bulk solid phase of AlF3 [R-3c], etch reaction AlF3(s) + 2 CO(g) → AlF3(CO)2(g) / ωB97M-V//r2SCAN+rVV10 (remark: only r2SCAN+rVV10 has a lab check's verdict) / overall reaction energy per atom removed: 2.28 eV
(100)-oriented β-ZrF4 surface, reaction Zr* + 4 F* + 4 HI(g) → Zr vacancy + ZrI4(g) + 4 HF(g) at a top Zr atom (originally bonded to 6 F), surface unit cell of 1.54 nm² / ωB97M-V//r2SCAN+rVV10 (remark: r2SCAN+rVV10 missed its lab check on which materials etch) / overall reaction energy per atom removed: 4.87 eV